Computed values

When an iron atom occupying a carbon lattice site in 3C-SiC (charge state 0, off-center Fe resembling a vacancy-interstitial pair, defect density 1e20 cm⁻³) is calculated with r²SCAN + T-matrix and Boltzmann transport (remark: this method missed its lab check), the average mass-only phonon-defect scattering rate at 2 THz is 0.18 ns⁻¹, the average mass-only phonon-defect scattering rate at 3 THz is 1.1 ns⁻¹, the average mass-only phonon-defect scattering rate at 4 THz is 4.6 ns⁻¹, the average mass-only phonon-defect scattering rate at 6 THz is 60 ns⁻¹, the average mass-only phonon-defect scattering rate at 8 THz is 120 ns⁻¹ and the average mass-only phonon-defect scattering rate at 12 THz is 46 ns⁻¹.